the reaction MoCl5* + SiI3* → MoCl4* + SiClI3* on Si-terminated Mo5Si3(110); r2SCAN+rVV10//rev-vdW-DF2 (remark: this method puts whole depositions too far uphill; a bond is so stretched that an adsorbate may be little more than its pieces); reaction energy with each species adsorbed separately: -0.93 eV
ordered Mg0.25Zn0.75Se (P-43m), Sb at the Mg position (Sb_{Mg}), ordered alloy; r²SCAN; number of unpaired electrons (q = +3): 0.0; number of unpaired electrons (q = +2): 1; number of unpaired electrons (q = +1): 0.0; number of unpaired electrons (q = 0): 1; number of unpaired electrons (q = -1): 0.0; local magnetic moment on the Sb atom in charge state +2, within its PAW sphere: 0.09 Bohr magnetons